Relaxed structures from a DFT study of these cases:
- an O vacancy with added F near the interface of Si4O5N2 on Si(001)
- an O vacancy near the interface of Si4O5N2 on Si(001)

They can include metastable forms and reference structures, such as a clean host or a free molecule. Learned potentials proposed many of the starting structures, and made any amorphous part.

A periodic cell (FH6N22O53Si154, charge +1), relaxed in HSE06:
236
Lattice="11.5491 0 0 0 11.5491 0 -0.5436 -0.5228 28.8671" pbc="T T T"
O 10.91 7.301 0.17
O 3.297 11.317 0.347
O 0.387 11.352 0.336
Si 10.296 11.406 0.542
Si 9.295 3.837 0.584
O 5.15 6.031 0.613
Si 4.937 11.25 0.636
Si 2.219 3.572 0.696
Si 4.571 7.539 0.676
Si 5.194 3.293 0.835
Si 9.468 7.447 1.008
Si 2.273 7.582 1.044
Si 1.842 11.351 1.141
Si 9.563 1.786 1.83
O 5.558 8.076 1.853
Si 9.55 9.57 1.986
Si 5.482 1.459 2.138
Si 5.469 5.241 2.052
Si 1.804 5.526 2.059
Si 9.374 5.514 2.236
Si 1.848 1.826 2.252
Si 5.531 9.664 2.299
Si 1.812 9.42 2.395
Si 7.581 1.715 3.267
Si 11.355 1.855 3.42
Si 7.388 5.601 3.428
Si 11.398 5.551 3.436
Si 7.612 9.647 3.401
Si 3.655 5.561 3.527
Si 11.335 9.445 3.53
Si 3.704 1.716 3.643
Si 3.686 9.561 3.748
Si 7.492 3.641 4.735
Si 7.493 7.605 4.71
Si 7.579 -0.07 4.823
Si 11.349 7.487 4.818
Si 11.358 11.442 4.785
Si 3.699 3.679 4.92
Si 11.371 3.695 4.863
Si 3.698 7.511 4.883
Si 3.641 11.441 5.059
Si 9.4 7.522 6.137
Si 1.74 3.671 6.228
Si 5.642 3.661 6.216
Si 9.406 3.689 6.162
Si 1.73 7.523 6.183
Si 5.638 7.549 6.188
Si 1.661 11.425 6.249
Si 5.657 11.416 6.223
Si 9.474 11.435 6.192
Si 5.641 5.616 7.545
Si 9.409 5.618 7.535
Si 1.702 9.464 7.524
Si 5.613 9.473 7.549
Si 9.438 9.469 7.504
Si 1.715 1.771 7.602
Si 5.621 1.757 7.59
Si 9.447 1.783 7.567
Si 1.734 5.614 7.562
Si 3.669 1.741 8.905
Si 7.53 1.749 8.937
Si 11.359 1.769 8.948
Si 3.683 5.616 8.893
Si 7.523 5.618 8.94
Si 11.348 5.617 8.909
Si 3.639 9.483 8.855
Si 7.533 9.477 8.902
Si 11.353 9.472 8.891
Si 3.67 3.666 10.237
Si 3.639 7.575 10.223
Si -0.177 -0.175 10.293
Si 3.644 -0.18 10.262
Si 7.513 -0.172 10.306
Si -0.179 3.686 10.278
Si 7.51 3.671 10.265
Si -0.177 7.571 10.252
Si 7.519 7.569 10.267
Si 5.546 -0.173 11.636
Si 9.433 3.64 11.594
Si 1.764 3.653 11.618
Si 5.577 3.674 11.602
Si 1.74 7.539 11.637
Si 5.554 7.626 11.572
Si 9.459 7.58 11.6
Si 1.756 -0.182 11.673
Si 9.451 -0.17 11.653
Si 9.489 5.6 12.83
Si 5.524 5.674 12.828
Si 1.742 1.749 13.037
Si 9.439 1.748 13.014
Si 5.525 1.75 12.983
Si 1.762 5.575 12.952
Si 9.439 9.472 13.029
Si 1.801 9.445 13.057
Si 5.543 9.488 13.051
Si 7.511 5.737 14.005
Si -0.203 5.429 14.237
Si 7.462 1.735 14.303
Si 3.698 5.661 14.303
Si -0.197 1.735 14.405
Si 3.654 1.813 14.432
Si -0.167 9.373 14.358
Si 7.497 9.514 14.393
Si 3.686 9.445 14.534
Si 7.353 3.842 15.279
Si -0.117 7.342 15.532
Si 7.515 7.492 15.559
Si -0.157 -0.239 15.734
Si 3.628 3.804 15.748
Si 3.657 -0.096 15.819
Si 7.396 -0.107 15.847
Si -0.238 3.62 15.832
Si 3.739 7.453 15.87
Si 9.101 3.845 16.738
Si 9.478 7.053 16.747
Si 5.654 4.419 16.794
Si 5.784 6.772 16.95
Si 1.697 6.886 16.944
H 1.63 1.708 16.998
Si 9.427 11.116 16.991
Si 1.689 0.213 17.076
Si 1.731 4.377 17.073
Si 5.5 -0.05 17.311
N 9.302 5.416 17.427
O 8.356 2.669 17.708
O 1.405 7.866 18.239
O 5.347 10.101 18.198
O 6.118 3.913 18.32
N 5.691 1.324 18.414
N 9.746 7.666 18.37
O 9.44 10.299 18.367
O 6.312 6.974 18.493
Si 6.968 2.552 18.571
O 2.02 3.704 18.552
F 10.402 1.473 18.772
Si 9.713 6.041 18.949
Si 1.88 -0.009 19.418
Si 9.368 8.973 19.374
O 11.151 5.506 19.468
N 3.597 -0.067 19.604
O 3.433 8.694 19.592
Si 4.443 9.961 19.565
Si 1.828 8.403 19.701
Si 4.597 1.346 19.797
Si 7.152 7.088 19.879
N 7.798 8.705 19.987
N 1.154 1.536 20.069
O 7.501 2.28 20.065
Si 2.016 3.102 20.06
N 8.507 5.969 20.131
N 1.22 10.027 20.07
Si 11.008 1.457 20.252
N 3.575 2.575 20.579
O 1.36 7.151 20.696
O 10.372 9.105 20.678
O 7.617 -0.297 20.838
Si 0.459 5.747 20.833
O 5.437 9.752 20.813
O 10.638 0.042 20.887
H 6.15 6.878 20.926
O 1.378 4.359 20.964
O 10.278 2.59 21.118
Si 7.036 9.765 21.084
Si 7.114 1.198 21.229
Si -0.088 10.23 21.171
N 5.435 1.185 21.33
Si 9.021 5.69 21.747
N 10.759 5.899 22.04
H 2.988 0.542 22.07
Si 3.957 1.64 22.083
O 8.599 4.209 22.241
Si 9.249 2.748 22.386
O 8.02 1.692 22.465
O 8.096 6.743 22.548
O 7.321 9.283 22.607
O 0.523 10.393 22.666
Si 7.218 7.837 23.335
O 5.633 7.455 23.373
O 4.003 2.058 23.652
O 10.088 2.541 23.725
Si 10.96 6.188 23.738
H 1.214 4.71 23.768
O 10.807 7.77 24.089
Si 0.991 10.92 24.164
O 2.486 -0.003 24.346
H 7.068 4.406 24.342
N 0.849 5.47 24.325
O 3.225 8.102 24.343
O 9.63 5.571 24.446
O 0.008 0.573 24.592
Si 4.703 7.523 24.7
Si 3.585 1.061 24.918
N 7.821 7.767 24.932
Si 10.474 1.68 25.029
N 0.878 9.513 25.125
N 7.11 4.97 25.177
Si 8.377 6.109 25.326
O 4.89 0.257 25.431
O 4.609 6.037 25.375
Si 10.909 8.775 25.366
Si 2.193 8.517 25.544
O 9.783 9.923 25.471
O 9.214 0.923 25.695
N 5.365 8.625 25.84
Si 1.343 5.561 25.979
N 7.26 10.56 26.045
O 3.041 1.984 26.125
O 11.051 2.756 26.061
Si 7.043 8.84 26.056
Si 5.736 5.159 26.177
O 1.799 7.092 26.209
Si 8.888 11.007 26.297
O 2.474 4.488 26.41
Si 5.91 -0.08 26.667
O 10.897 7.925 26.732
O 2.95 9.386 26.66
N 5.099 3.691 26.807
N 8.874 6.181 26.944
Si 3.405 3.308 27.026
N 0.003 5.267 27.024
Si 4.438 9.104 27.191
O 6.455 1.304 27.304
Si -0.386 3.634 27.401
O 6.3 6.04 27.428
Si 10.461 6.526 27.436
O 7.444 8.388 27.566
Si 6.072 2.759 27.936
N 5.085 10.54 27.896
O 9.2 10.974 27.886
Si 7.63 6.805 27.954
O 4.352 7.899 28.244
O 0.713 2.863 28.276
O 9.881 3.625 28.345
O 7.432 3.423 28.493
H 1.215 7.281 28.552
N 3.193 2.999 28.739

A periodic cell (FH6N22O53Si154, net moment 1 μB), relaxed in HSE06:
236
Lattice="11.5491 0 0 0 11.5491 0 -0.5436 -0.5228 28.8671" pbc="T T T"
O 10.908 7.298 0.164
O 0.383 11.345 0.332
O 3.293 11.31 0.341
Si 10.293 11.395 0.542
Si 9.293 3.83 0.579
O 5.144 6.024 0.608
Si 4.934 11.243 0.631
Si 2.219 3.57 0.699
Si 4.567 7.533 0.671
Si 5.189 3.286 0.831
Si 9.466 7.442 1.003
Si 2.271 7.577 1.042
Si 1.839 11.345 1.138
Si 9.56 1.778 1.823
O 5.558 8.07 1.844
Si 5.465 5.235 2.048
Si 9.548 9.562 1.987
Si 5.479 1.452 2.132
Si 1.803 5.523 2.061
Si 1.846 1.819 2.249
Si 9.373 5.509 2.229
Si 5.529 9.657 2.294
Si 1.809 9.415 2.393
Si 7.579 1.707 3.261
Si 11.351 1.846 3.414
Si 11.395 5.544 3.433
Si 7.387 5.595 3.422
Si 7.608 9.64 3.4
Si 3.654 5.555 3.527
Si 11.332 9.437 3.529
Si 3.702 1.708 3.64
Si 3.684 9.554 3.745
Si 7.49 3.632 4.727
Si 7.49 7.598 4.707
Si 7.577 -0.076 4.82
Si 11.346 7.479 4.817
Si 11.354 11.435 4.782
Si 3.697 3.67 4.918
Si 11.365 3.686 4.856
Si 3.695 7.505 4.883
Si 3.639 11.433 5.058
Si 9.396 7.515 6.136
Si 1.733 3.661 6.22
Si 5.643 3.652 6.208
Si 9.402 3.681 6.157
Si 1.725 7.515 6.182
Si 5.637 7.541 6.187
Si 1.657 11.418 6.246
Si 5.655 11.41 6.221
Si 9.47 11.428 6.191
Si 5.642 5.604 7.538
Si 9.405 5.608 7.532
Si 1.696 9.457 7.522
Si 5.611 9.466 7.547
Si 9.434 9.462 7.504
Si 1.708 1.765 7.598
Si 5.62 1.752 7.587
Si 9.443 1.777 7.566
Si 1.726 5.601 7.555
Si 3.664 1.738 8.896
Si 7.527 1.742 8.937
Si 11.354 1.762 8.948
Si 3.679 5.596 8.874
Si 7.521 5.608 8.938
Si 11.342 5.608 8.908
Si 3.635 9.477 8.85
Si 7.529 9.471 8.903
Si 11.348 9.466 8.892
Si 3.663 3.658 10.236
Si -0.186 7.561 10.25
Si 3.633 7.551 10.194
Si -0.185 -0.181 10.296
Si 3.641 -0.178 10.251
Si 7.511 -0.178 10.308
Si -0.187 3.678 10.281
Si 7.508 3.664 10.268
Si 7.517 7.559 10.264
Si 5.536 7.608 11.546
Si 5.538 -0.178 11.628
Si 1.758 3.642 11.621
Si 9.428 3.63 11.604
Si 5.572 3.661 11.602
Si 1.746 7.524 11.613
Si 9.453 7.58 11.605
Si 1.756 -0.185 11.663
Si 9.445 -0.179 11.664
Si 9.48 5.596 12.832
Si 5.52 5.667 12.818
Si 1.751 5.571 12.947
Si 1.727 1.74 13.043
Si 5.53 1.74 12.989
Si 9.431 1.741 13.03
Si 1.806 9.427 13.019
Si 5.53 9.465 13.013
Si 9.433 9.464 13.045
Si 7.5 5.736 14.009
Si -0.21 5.439 14.243
Si 7.456 1.712 14.33
Si 3.692 5.657 14.293
Si -0.132 9.395 14.331
Si -0.205 1.71 14.426
Si 3.649 1.802 14.427
Si 7.45 9.522 14.367
Si 3.682 9.444 14.509
Si 7.35 3.835 15.276
Si -0.122 7.372 15.516
Si 7.51 7.511 15.545
Si -0.203 -0.275 15.741
Si 3.625 3.8 15.737
Si 7.429 -0.156 15.846
Si 3.653 -0.105 15.819
Si -0.248 3.62 15.825
Si 3.737 7.454 15.854
Si 9.099 3.878 16.737
Si 9.475 7.127 16.747
Si 5.649 4.417 16.791
Si 5.787 6.773 16.936
Si 1.69 6.889 16.923
Si 9.403 10.659 16.876
H 1.622 1.698 16.988
Si 1.663 0.201 17.052
Si 1.723 4.376 17.057
Si 5.523 -0.062 17.288
N 9.302 5.459 17.404
O 8.354 2.731 17.726
O 1.407 7.861 18.23
O 5.345 10.098 18.193
O 6.089 3.906 18.323
N 5.7 1.315 18.404
N 9.747 7.69 18.391
O 2.019 3.709 18.541
O 6.312 6.982 18.483
O 9.454 10.358 18.494
Si 6.969 2.559 18.567
F 10.408 1.568 18.799
Si 9.71 6.057 18.933
Si 1.873 -0.007 19.396
Si 9.371 8.999 19.405
O 11.143 5.507 19.459
N 3.591 -0.067 19.598
O 3.427 8.695 19.587
Si 4.438 9.963 19.554
Si 1.821 8.406 19.689
Si 4.6 1.342 19.779
Si 7.15 7.087 19.87
Si 2.017 3.1 20.045
N 7.797 8.694 20.014
N 1.162 1.537 20.071
O 7.495 2.281 20.066
N 8.504 5.963 20.12
N 1.213 10.027 20.062
Si 11.012 1.473 20.256
N 3.58 2.578 20.566
O 1.356 7.151 20.688
O 10.369 9.098 20.73
Si 0.457 5.746 20.816
O 5.426 9.752 20.81
O 7.613 -0.302 20.863
O 10.65 0.057 20.899
H 6.147 6.856 20.914
O 1.379 4.361 20.953
Si 7.024 9.762 21.088
Si 7.11 1.197 21.225
O 10.301 2.594 21.162
Si -0.088 10.235 21.167
N 5.431 1.181 21.322
Si 9.018 5.687 21.73
N 10.757 5.893 22.032
H 2.977 0.549 22.065
Si 3.953 1.641 22.064
O 8.594 4.213 22.246
Si 9.242 2.749 22.394
O 8.01 1.697 22.467
O 8.1 6.737 22.55
O 7.294 9.28 22.62
O 0.535 10.392 22.664
Si 7.213 7.828 23.326
O 5.629 7.431 23.374
O 4.001 2.057 23.641
H 1.241 4.737 23.744
Si 10.957 6.183 23.725
O 10.054 2.549 23.755
O 10.806 7.765 24.083
Si 0.989 10.919 24.155
O 2.482 -0.004 24.349
H 7.064 4.407 24.335
N 0.846 5.467 24.32
O 3.221 8.093 24.341
O 9.635 5.568 24.453
O 0 0.568 24.587
Si 4.699 7.513 24.696
Si 3.585 1.063 24.904
N 7.814 7.76 24.928
Si 10.469 1.674 25.034
N 0.875 9.511 25.123
N 7.108 4.965 25.174
Si 8.376 6.106 25.32
O 4.888 0.257 25.427
O 4.603 6.03 25.379
Si 10.907 8.77 25.357
Si 2.187 8.512 25.539
O 9.778 9.915 25.468
O 9.216 0.917 25.716
N 5.361 8.619 25.834
Si 1.339 5.557 25.972
Si 7.039 8.834 26.048
N 7.256 10.554 26.042
O 3.042 1.984 26.117
O -0.484 2.741 26.068
Si 5.736 5.153 26.175
O 1.795 7.088 26.208
Si 8.885 10.996 26.298
O 2.469 4.485 26.41
Si 5.906 -0.085 26.66
O 10.893 7.921 26.726
O 2.946 9.381 26.656
N 5.097 3.686 26.805
N 8.869 6.178 26.941
Si 3.402 3.305 27.021
N -0.002 5.262 27.018
Si 4.435 9.098 27.185
O 6.452 1.297 27.302
Si -0.388 3.63 27.399
O 6.298 6.033 27.428
Si 10.457 6.523 27.429
O 7.436 8.383 27.561
Si 6.067 2.752 27.934
Si 7.627 6.802 27.95
N 5.081 10.534 27.89
O 9.193 10.95 27.888
O 4.347 7.891 28.237
O 0.705 2.865 28.286
O 9.87 3.62 28.332
O 7.426 3.417 28.493
H 1.212 7.274 28.549
N 3.189 2.994 28.734

A periodic cell (FH6N22O53Si154, charge -1), relaxed in HSE06:
236
Lattice="11.5491 0 0 0 11.5491 0 -0.5436 -0.5228 28.8671" pbc="T T T"
O 10.915 7.303 0.157
O 0.392 11.348 0.334
O 3.301 11.313 0.346
Si 10.301 11.398 0.542
Si 9.302 3.835 0.578
O 5.152 6.029 0.611
Si 4.942 11.25 0.635
Si 2.223 3.578 0.699
Si 4.576 7.538 0.672
Si 5.195 3.294 0.834
Si 9.475 7.447 1
Si 2.28 7.581 1.045
Si 1.847 11.349 1.142
Si 9.569 1.781 1.823
O 5.568 8.075 1.845
Si 9.559 9.564 1.989
Si 5.487 1.458 2.133
Si 5.474 5.24 2.051
Si 1.811 5.527 2.062
Si 1.853 1.825 2.249
Si 9.384 5.513 2.227
Si 5.539 9.662 2.298
Si 1.819 9.419 2.397
Si 7.588 1.708 3.262
Si 11.36 1.845 3.415
Si 11.403 5.545 3.434
Si 7.399 5.596 3.421
Si 7.619 9.641 3.404
Si 3.663 5.556 3.529
Si 11.342 9.438 3.534
Si 3.709 1.709 3.642
Si 3.695 9.553 3.749
Si 7.502 3.634 4.726
Si 7.501 7.596 4.711
Si 7.586 -0.074 4.824
Si 11.356 7.477 4.82
Si 11.366 11.436 4.788
Si 3.707 3.67 4.919
Si 11.374 3.686 4.856
Si 3.705 7.503 4.887
Si 3.649 11.434 5.06
Si 9.407 7.511 6.141
Si 1.742 3.659 6.22
Si 5.655 3.652 6.207
Si 9.413 3.679 6.158
Si 1.736 7.508 6.186
Si 5.647 7.537 6.19
Si 5.664 11.411 6.228
Si 9.48 11.427 6.196
Si 1.67 11.416 6.252
Si 5.654 5.598 7.543
Si 9.416 5.603 7.537
Si 1.707 9.45 7.523
Si 5.622 9.461 7.549
Si 9.445 9.458 7.507
Si 1.72 1.766 7.601
Si 5.632 1.757 7.59
Si 9.455 1.777 7.569
Si 1.737 5.593 7.561
Si 7.539 1.741 8.942
Si 3.677 1.751 8.899
Si 3.691 5.583 8.882
Si 7.533 5.6 8.944
Si 11.353 5.598 8.915
Si 3.646 9.464 8.852
Si 7.54 9.465 8.905
Si 11.361 9.458 8.894
Si 11.366 1.758 8.952
Si 3.658 -0.177 10.229
Si 3.646 7.535 10.2
Si 7.525 -0.183 10.307
Si -0.175 3.668 10.292
Si 3.675 3.659 10.267
Si 7.521 3.658 10.28
Si -0.174 7.553 10.253
Si 7.53 7.552 10.267
Si -0.172 11.361 10.296
Si 1.784 -0.172 11.642
Si 5.543 -0.185 11.612
Si 9.44 3.613 11.616
Si 5.593 3.652 11.63
Si 1.757 7.513 11.618
Si 5.551 7.586 11.551
Si 9.465 7.569 11.61
Si 9.458 -0.192 11.666
Si 1.759 3.651 11.651
Si 9.493 5.584 12.835
Si 5.556 5.661 12.852
Si 5.549 1.71 12.996
Si 9.442 1.719 13.04
Si 1.73 5.582 12.991
Si 1.847 9.442 12.982
Si 5.536 9.458 12.991
Si 9.442 9.451 13.049
Si 1.737 1.73 13.052
Si 7.543 5.688 14.05
Si 7.467 1.632 14.343
Si -0.245 5.447 14.301
Si 3.702 5.652 14.294
Si -0.075 9.415 14.282
Si -0.193 1.704 14.437
Si 3.664 1.797 14.431
Si 7.429 9.459 14.355
Si 3.7 9.432 14.5
Si 7.377 3.758 15.268
Si -0.104 7.422 15.507
Si 7.596 7.463 15.569
Si 3.642 3.802 15.742
Si -0.22 11.26 15.74
Si 3.665 -0.12 15.813
Si -0.28 3.606 15.847
Si 7.474 -0.245 15.869
Si 3.777 7.442 15.856
Si 9.561 8.059 16.705
Si 9.064 3.762 16.805
Si 5.691 4.397 16.776
Si 5.841 6.76 16.941
Si 1.709 6.906 16.912
Si 9.444 10.447 16.922
Si 1.663 0.191 17.032
H 1.638 1.689 16.968
Si 1.714 4.377 17.034
Si 5.529 -0.106 17.29
N 9.171 5.239 17.494
O 8.274 2.474 17.621
O 1.427 7.883 18.217
O 5.309 10.072 18.212
O 6.106 3.852 18.299
N 5.665 1.268 18.416
N 9.729 7.755 18.411
Si 6.949 2.48 18.541
O 2.021 3.712 18.519
O 6.283 7.016 18.504
O 9.478 10.409 18.595
F 10.375 1.57 18.822
Si 9.658 6.066 18.798
Si 1.847 0.003 19.381
O 11.123 5.6 19.409
Si 9.364 9.032 19.485
N 3.558 -0.067 19.623
O 3.409 8.702 19.635
Si 4.413 9.97 19.58
Si 1.802 8.421 19.688
Si 4.57 1.337 19.782
Si 7.148 7.119 19.875
Si 1.993 3.116 20.024
N 7.771 8.737 20.048
N 1.141 1.551 20.057
O 7.477 2.279 20.056
N 8.518 6.05 20.105
N 1.177 10.04 20.051
Si 10.995 1.486 20.268
N 3.554 2.592 20.561
O 1.342 7.177 20.689
Si 0.423 5.779 20.764
O 10.348 9.118 20.823
O 5.4 9.788 20.843
O 7.597 -0.275 20.925
O 1.346 4.385 20.913
H 6.149 6.881 20.925
O 10.655 0.086 20.96
Si 6.997 9.791 21.121
Si 7.086 1.229 21.237
O 10.291 2.616 21.17
Si -0.091 10.254 21.191
N 5.405 1.203 21.33
Si 9.021 5.732 21.687
N 10.756 5.914 22.018
H 2.942 0.586 22.083
Si 3.927 1.669 22.061
O 8.596 4.259 22.229
Si 9.224 2.791 22.389
O 7.975 1.76 22.478
O 8.115 6.755 22.569
O 7.266 9.302 22.654
O 0.57 10.398 22.676
Si 7.213 7.836 23.329
O 5.63 7.424 23.385
O 3.991 2.079 23.646
H 1.338 4.859 23.689
Si 10.958 6.194 23.704
O 10.029 2.572 23.759
O 10.808 7.779 24.074
Si 0.996 10.932 24.163
H 7.061 4.432 24.324
N 0.846 5.479 24.316
O 2.488 0.007 24.373
O 3.221 8.1 24.351
O 9.655 5.581 24.469
O -0.003 0.582 24.578
Si 4.701 7.52 24.701
Si 3.59 1.082 24.907
N 7.815 7.769 24.935
Si 10.464 1.688 25.021
N 0.877 9.524 25.135
N 7.114 4.974 25.174
Si 8.384 6.117 25.314
Si 10.908 8.777 25.348
O 4.897 0.277 25.429
O 4.605 6.039 25.391
Si 2.187 8.521 25.548
O 9.78 9.923 25.466
O 9.219 0.925 25.717
N 5.363 8.63 25.837
Si 1.34 5.566 25.964
N 7.26 10.563 26.048
O 3.049 1.995 26.128
O -0.48 2.742 26.066
Si 7.042 8.842 26.05
Si 5.744 5.162 26.177
O 1.8 7.095 26.219
Si 8.89 11.005 26.296
O 2.475 4.498 26.411
Si 5.911 -0.075 26.661
O 10.892 7.926 26.719
O 2.949 9.388 26.665
N 5.103 3.696 26.808
N 8.87 6.183 26.941
Si 3.408 3.319 27.023
N 0 5.268 27.01
Si 4.439 9.107 27.188
O 6.458 1.305 27.309
Si -0.383 3.636 27.392
O 6.302 6.038 27.435
Si 10.458 6.528 27.421
O 7.436 8.391 27.566
Si 6.071 2.761 27.936
Si 7.632 6.81 27.95
N 5.085 10.543 27.892
O 9.202 10.955 27.888
O 4.356 7.9 28.241
O 0.711 2.876 28.283
O 9.877 3.623 28.328
O 7.431 3.424 28.497
H 1.223 7.277 28.551
N 3.195 3.006 28.737
